First-principles data

Compound; Case; Method; Remark; Shift in adsorption energy vs. the clean surface (positive if weaker) [eV]
additional O adatom on Rh(111) already carrying 7.6 O atoms/nm²; surface cell area 1.57 nm²; r²SCAN+rVV10//rev-vdW-DF2; "the same calculation in rev-vdW-DF2 missed its lab check on clean surfaces; the search may have missed a lower arrangement of the layer; the slab's lower magnetic state isn't used; the clean surface's cell may differ in width"; 0.82
SiCl₃ on Si-terminated tetragonal MoSi₂(112) with 16.9 preadsorbed F atoms per nm²; surface cell area 1.24 nm²; rev-vdW-DF2; "this method missed its lab check on clean surfaces; the surface itself rearranges; the layer rearranges into a higher form than its reference, and a lower one may exist; an adsorbed state may be short-lived; may include a further rebuilding of the surface"; 1.92
Al(CH3)3 adsorbed on Al-terminated θ-CuAl2(001) precovered with 1.6 hfac per nm²; 1.83 nm² cell, hfac: hexafluoroacetylacetonate; optB88-vdW//rev-vdW-DF2; "the same calculation in rev-vdW-DF2 missed its lab check on clean surfaces; the surface itself rearranges; the clean surface's cell may differ in width"; 0.06
Ru(EtCp)(dmpd) adsorbed on Ru(0001) precovered with 7.5 NH per nm²; 1.59 nm² cell, dmpd: 2,4-dimethylpentadienyl; RPBE//rev-vdW-DF2; "the same calculation in rev-vdW-DF2 missed its lab check on clean surfaces; it binds differently on the clean surface"; -0.02
CHOH on F/Mo(110) at an F precoverage of 7.1 atoms/nm²; surface cell area 1.12 nm²; optB88-vdW//rev-vdW-DF2; "the same calculation in rev-vdW-DF2 missed its lab check on clean surfaces; the layer rearranges into a higher form than its reference, and a lower one may exist; an adsorbed state may be short-lived"; 0.39
SiCl4 adsorbed on Si-terminated NiSi2(111) precovered with 2.6 Me-amd per nm²; 1.54 nm² cell, Me-amd: N,N'-dimethylacetamidinate; optB88-vdW//rev-vdW-DF2; "the same calculation in rev-vdW-DF2 missed its lab check on clean surfaces; the clean surface's cell may differ in width"; -0.11
Ir(EtCp)(cod) adsorbed on Ir(111) precovered with 0.6 (EtCp) per nm²; 1.61 nm² cell, cod: 1,5-cyclooctadiene; r²SCAN+rVV10//rev-vdW-DF2; "the same calculation in rev-vdW-DF2 missed its lab check on clean surfaces; it binds differently on the clean surface"; 0.08